Relaxed structures from a DFT study of HBr adsorbed on Mo/Si-terminated tetragonal MoSi2(110)

They can include metastable forms and reference structures, such as a clean host or a free molecule. Learned potentials proposed many of the starting structures, and made any amorphous part.

A slab (BrHMo28Si56), relaxed in rev-vdW-DF2 with the first 42 atoms held:
86
Lattice="12.0174 0 0 -6.0044 10.4182 0 0 0 22.5" pbc="T T F"
Si 10.746 0.245 6
Mo 8.155 0.744 6
Si 5.564 1.243 6
Si 3.021 1.733 6
Mo 0.43 2.232 6
Si 9.857 2.732 6
Si 7.314 3.222 6
Mo 4.723 3.721 6
Si 2.132 4.22 6
Si -0.411 4.71 6
Mo -3.002 5.209 6
Si 6.424 5.708 6
Si 3.881 6.198 6
Mo 1.29 6.697 6
Si -1.301 7.197 6
Si -3.844 7.686 6
Mo 5.583 8.186 6
Si 2.992 8.685 6
Si 0.449 9.175 6
Mo -2.142 9.674 6
Si -4.733 10.173 6
Mo 0 0 8.274
Si 9.426 0.499 8.274
Si 6.884 0.989 8.274
Mo 4.293 1.488 8.274
Si 1.702 1.988 8.274
Si -0.841 2.477 8.274
Mo 8.585 2.977 8.274
Si 5.994 3.476 8.274
Si 3.451 3.966 8.274
Mo 0.86 4.465 8.274
Si -1.731 4.964 8.274
Si 7.744 5.454 8.274
Mo 5.153 5.953 8.274
Si 2.562 6.452 8.274
Si 0.019 6.942 8.274
Mo -2.572 7.441 8.274
Si 6.854 7.941 8.274
Si 4.312 8.431 8.274
Mo 1.721 8.93 8.274
Si -0.871 9.429 8.274
Si -3.413 9.919 8.274
Mo 8.153 0.734 10.532
Mo 0.429 2.231 10.515
Mo 4.722 3.72 10.515
Mo -3.002 5.21 10.515
Mo 1.292 6.706 10.528
Mo 5.585 8.185 10.516
Mo -2.144 9.674 10.517
Si 10.748 0.245 10.57
Si 5.562 1.243 10.569
Si 3.02 1.734 10.569
Si 9.857 2.732 10.568
Si 7.313 3.222 10.567
Si 2.131 4.219 10.568
Si -0.412 4.709 10.569
Si 6.424 5.707 10.568
Si 3.883 6.197 10.569
Si -1.303 7.195 10.568
Si -3.845 7.685 10.569
Si 2.996 8.684 10.571
Si 0.444 9.175 10.573
Si -4.732 10.174 10.569
Mo 0.002 0.003 12.723
Mo 4.291 1.491 12.722
Mo 8.585 2.98 12.718
Mo 0.861 4.468 12.72
Mo 5.153 5.95 12.722
Mo -2.574 7.437 12.721
Si 9.411 0.522 12.826
Si 6.904 1.009 12.826
Si 1.68 1.992 12.824
Si -0.815 2.48 12.829
Si 5.971 3.478 12.824
Si 3.474 3.965 12.825
Si -1.757 4.965 12.828
Si 7.765 5.451 12.822
Si 2.538 6.437 12.823
Si 0.035 6.924 12.823
Si 6.833 7.942 12.828
Si 4.352 8.427 12.814
Mo 1.721 8.932 12.751
Si -0.912 9.433 12.818
Si -3.392 9.917 12.829
Br 1.756 9.016 15.508
H 1.403 7.659 15.908

A slab (BrHMo28Si56), relaxed in rev-vdW-DF2 with the first 42 atoms held:
86
Lattice="12.0174 0 0 -6.0044 10.4182 0 0 0 22.5" pbc="T T F"
Si 10.746 0.245 6
Mo 8.155 0.744 6
Si 5.564 1.243 6
Si 3.021 1.733 6
Mo 0.43 2.232 6
Si 9.857 2.732 6
Si 7.314 3.222 6
Mo 4.723 3.721 6
Si 2.132 4.22 6
Si -0.411 4.71 6
Mo -3.002 5.209 6
Si 6.424 5.708 6
Si 3.881 6.198 6
Mo 1.29 6.697 6
Si -1.301 7.197 6
Si -3.844 7.686 6
Mo 5.583 8.186 6
Si 2.992 8.685 6
Si 0.449 9.175 6
Mo -2.142 9.674 6
Si -4.733 10.173 6
Mo 0 0 8.274
Si 9.426 0.499 8.274
Si 6.884 0.989 8.274
Mo 4.293 1.488 8.274
Si 1.702 1.988 8.274
Si -0.841 2.477 8.274
Mo 8.585 2.977 8.274
Si 5.994 3.476 8.274
Si 3.451 3.966 8.274
Mo 0.86 4.465 8.274
Si -1.731 4.964 8.274
Si 7.744 5.454 8.274
Mo 5.153 5.953 8.274
Si 2.562 6.452 8.274
Si 0.019 6.942 8.274
Mo -2.572 7.441 8.274
Si 6.854 7.941 8.274
Si 4.312 8.431 8.274
Mo 1.721 8.93 8.274
Si -0.871 9.429 8.274
Si -3.413 9.919 8.274
Mo 8.155 0.743 10.515
Mo 0.43 2.232 10.514
Mo 4.723 3.722 10.515
Mo -3 5.219 10.533
Mo 1.293 6.697 10.516
Mo 5.581 8.186 10.516
Mo -2.144 9.665 10.528
Si 10.746 0.246 10.568
Si 5.564 1.244 10.568
Si 3.022 1.734 10.568
Si 9.857 2.731 10.567
Si 7.313 3.22 10.568
Si 2.132 4.219 10.569
Si -0.409 4.709 10.569
Si 6.422 5.708 10.57
Si 3.881 6.197 10.57
Si -1.296 7.196 10.572
Si -3.848 7.688 10.572
Si 2.993 8.686 10.569
Si 0.451 9.176 10.569
Si -4.734 10.174 10.569
Mo 0 0.003 12.722
Mo 4.292 1.486 12.72
Mo 8.585 2.972 12.718
Mo 0.862 4.461 12.722
Mo 5.15 5.95 12.723
Mo 1.722 8.934 12.721
Si 9.405 0.501 12.822
Si 6.909 0.987 12.828
Si 1.679 1.987 12.825
Si -0.819 2.475 12.824
Si 5.968 3.473 12.829
Si 3.473 3.961 12.824
Si -1.751 4.942 12.825
Si 7.758 5.431 12.826
Si 2.539 6.454 12.83
Si 0.06 6.938 12.817
Mo -2.572 7.439 12.752
Si 6.813 7.944 12.815
Si 4.333 8.429 12.828
Si -0.888 9.447 12.823
Si -3.39 9.935 12.823
Br -2.592 7.338 15.507
H -2.27 8.704 15.904
